Crystal, Space group, Method, Result
Ni3GeS5, #164, r2SCAN+rVV10, formation energy -0.5 eV per atom
Cu15Fe3Sc16AlTiO38N, #143, r2SCAN+U, "magnetisation with spins free to turn 0.00 T; lead of the lowest order, collinear or not, over parallel spins 361 meV per magnetic atom"
CuHgO2, #14, r2SCAN, bulk modulus 75 GPa
Bi5V2O12, #5, r2SCAN+U, density 8.26 g/cm³; energy above competing phases 79 meV/atom
ScSbN, #12, r2SCAN+rVV10, formation energy -1.5 eV per atom
NbW3O8, #69, r2SCAN+U, density 9.07 g/cm³
RhZrTe4, #12, r2SCAN+rVV10, density 6.95 g/cm³; energy above competing phases 37 meV/atom; cohesive energy 4.37 eV/atom; states at Fermi level 0.32 per eV per atom
Y2Nb2O7, Fd-3m, r2SCAN, largest atomic moment 0.41 μB; magnetisation 0.00 T; size of the spin polarisation at Fermi level 0.00 %; lead of parallel spins over the best other order -111 meV per magnetic atom
KBe4P3, P4/mmm, r2SCAN, shear modulus 40 GPa; Young's modulus 97 GPa
BiSnTe3, #148, r2SCAN+rVV10, formation energy -0.2 eV per atom
Mn2FeF6, #136, r2SCAN+U, net magnetic moment 0.0 μB per atom
Zr3Al2, P42/mnm, r2SCAN, volume 20 Å³ per atom